First-principles data

| Crystal | Space group | Case | Theory | Volume per atom [Å3/atom] |
|---|---|---|---|---|
| Nb6AsP5 | Cm | - | PBE | 16.3 |
| In7Au4Sb | Amm2, #38 | uniaxially strained by +3% along [010] | r2SCAN | 24.3 |